DFT results

Within PBEsol on HSE06 geometries, carbon substituting for aluminum next to nitrogen substituting for oxygen in α-aluminium oxide (charge +1, spin 1/2, about C1 symmetry, nucleus: Al with 5 O at 1.76 to 2.06 Å and 1 N at 2.13 Å, 2.13 Å from the atom with the most spin) (remark: this charge is never the stable one; the isotropic part lacks core polarization) is found to have an a$_{iso}$(²⁷Al) of -8.66 MHz and a ²⁷Al anisotropic hyperfine constant b (A∥ = a + 2b) of 0.49 MHz.